Within HSE06 on r2SCAN+rVV10 geometries, h-BN-like AlN with 8.33% Nd substitution on the cation sublattice, layers constrained to be planar (σ = 0, single SQS configuration, Al44Nd4N48) (remark: not checked against measurements; 4f levels left out) is found to have a highest filled level relative to the wurtzite phase's (aligned at the anions) of 0.86 eV and a lowest empty level relative to the wurtzite phase's (aligned at the anions) of -0.18 eV.

rock salt ZnO with Ca on 50% of the cation sites (stress-free, one quasi-random Zn24Ca24O48 cell) was studied in HSE06 on r2SCAN+rVV10 geometries (remark: not checked against measurements), where its highest filled level relative to the wurtzite phase's (aligned at the anions) equals 0.11 eV and its lowest empty level relative to the wurtzite phase's (aligned at the anions) equals 0.33 eV.

rock salt AlN with Sc on 27.1% of the cation sites (stress-free, one quasi-random Al35Sc13N48 cell) was studied in HSE06 on r2SCAN+rVV10 geometries (remark: not checked against measurements), where its highest filled level relative to the wurtzite phase's (aligned at the anions) equals 1.13 eV and its lowest empty level relative to the wurtzite phase's (aligned at the anions) equals -0.86 eV.

Within HSE06 on r2SCAN+rVV10 geometries, GaN with dual cation substitution by Zn (25%) and Si (25%) in the layered-hexagonal (h-BN-type) phase, layers held planar (σ = 0, single SQS configuration, Ga24Zn12Si12N48) (remark: not checked against measurements) is found to have a highest filled level relative to the wurtzite phase's (aligned at the anions) of 0.22 eV and a lowest empty level relative to the wurtzite phase's (aligned at the anions) of -0.12 eV.

layered hexagonal (held flat) AlN with Gd on 41.7% of the cation sites (stress-free, one quasi-random Al28Gd20N48 cell) was studied in HSE06 on r2SCAN+rVV10 geometries (remark: not checked against measurements; 4f levels left out), where its highest filled level relative to the wurtzite phase's (aligned at the anions) equals 0.73 eV and its lowest empty level relative to the wurtzite phase's (aligned at the anions) equals -0.57 eV.

Within HSE06 on r2SCAN+rVV10 geometries, rock salt AlN with Cr on 25% of the cation sites (stress-free, one quasi-random Al36Cr12N48 cell) (remark: not checked against measurements; an electronic state is unsure) is found to have a highest filled level relative to the wurtzite phase's (aligned at the anions) of -1.21 eV and a lowest empty level relative to the wurtzite phase's (aligned at the anions) of 0.69 eV.

Within HSE06 on r2SCAN+rVV10 geometries, rock salt GaN with Ca on 12.5% of the cation sites and Zr on 12.5% of the cation sites (stress-free, one quasi-random Ga36Ca6Zr6N48 cell) (remark: not checked against measurements) is found to have a highest filled level relative to the wurtzite phase's (aligned at the anions) of -0.32 eV and a lowest empty level relative to the wurtzite phase's (aligned at the anions) of 0.19 eV.

zinc blende Al0.67Sc0.33N with Ga on 25% of the cation sites (stress-free, one quasi-random Al20Sc16Ga12N48 cell) was studied in HSE06 on r2SCAN+rVV10 geometries (remark: not checked against measurements), where its highest filled level relative to the wurtzite phase's (aligned at the anions) equals -0.18 eV and its lowest empty level relative to the wurtzite phase's (aligned at the anions) equals -0.56 eV.

ZnO with dual cation substitution by Na (25%) and Ga (25%) in the layered-hexagonal (h-BN-type) phase, layers held planar (σ = 0, single SQS configuration, Zn24Na12Ga12O48) was studied in HSE06 on r2SCAN+rVV10 geometries (remark: not checked against measurements), where its highest filled level relative to the wurtzite phase's (aligned at the anions) equals -0.32 eV and its lowest empty level relative to the wurtzite phase's (aligned at the anions) equals 0.15 eV.

Within HSE06 on r2SCAN+rVV10 geometries, zinc blende GaN with Zn on 12.5% of the cation sites and Si on 12.5% of the cation sites (stress-free, one quasi-random Ga36Zn6Si6N48 cell) (remark: not checked against measurements) is found to have a highest filled level relative to the wurtzite phase's (aligned at the anions) of -0.31 eV and a lowest empty level relative to the wurtzite phase's (aligned at the anions) of -0.10 eV.

Within HSE06 on r2SCAN+rVV10 geometries, rock salt-type Al0.83Sc0.17N:Gd (8.33% of cations) (σ = 0, single SQS configuration, Al36Sc8Gd4N48) (remark: not checked against measurements; 4f levels left out) is found to have a highest filled level relative to the wurtzite phase's (aligned at the anions) of 1.08 eV and a lowest empty level relative to the wurtzite phase's (aligned at the anions) of -0.92 eV.

zinc blende AlN doped with 8.33% Gd on the cation sites (σ = 0, single SQS configuration, Al44Gd4N48) was studied in HSE06 on r2SCAN+rVV10 geometries (remark: not checked against measurements; 4f levels left out), where its highest filled level relative to the wurtzite phase's (aligned at the anions) equals -0.15 eV and its lowest empty level relative to the wurtzite phase's (aligned at the anions) equals -0.81 eV.